Calculated properties

substitutional P on a Ti site at the C54 TiSi<sub>2</sub>(001)/bcc Ta(110) coincidence interface (one solute atom per 1.18 nm², matched at 6:15 surface cells, rotated by 10.7°, Ta strained by 1.6% and 0.2%, with a the shortest axis and c the longest) was studied in PBEsol (remark: not checked against measurements; an idealized interface, with no sites tried inside the Ta; the solute relaxes over 1 Å off that site), where its segregation energy from a substitutional site in bulk TiSi2 (negative if bound) (most stable site) equals -3.37 eV.

Within PBEsol, Co substituting for Ti at the coincidence interface of C54 TiSi<sub>2</sub>(001) with Si-terminated 3C-SiC(111) (one solute atom per 0.59 nm², matched at 3:7 surface cells, rotated by 10.7°, SiC strained by 1.6% and 1%, with a the shortest axis and c the longest) (remark: not checked against measurements; an idealized interface, with no sites tried inside the SiC) is found to have a segregation energy from a substitutional site in bulk TiSi2 (negative if bound) (most stable site) of -1.36 eV.